Simulation summary

Crystal; Symmetry; System; Method; ²⁷Al CQ [MHz]; Local spin population from Voronoi analysis [electrons]
wurtzite AlN; P63mc; Si on Al's site next to a vacancy of N, charge +1, spin 1/2, about Cs symmetry, nucleus: Al with 3 N at 1.88 to 1.90 Å, 3.19 Å from the atom with the most spin, mean of 2 alike; DD-PBE0 on HSE06 geometries; 10.6; 0.113
α-Al2O3; R-3c; C on O's site next to Ge on Al's site, charge 0, spin 1/2, about C1 symmetry, nucleus: Al with 5 O at 1.85 to 2.03 Å and 1 C at 2.00 Å, 2.0 Å from the atom with the most spin; DD-PBE0 on HSE06 geometries; -10.8; 0.022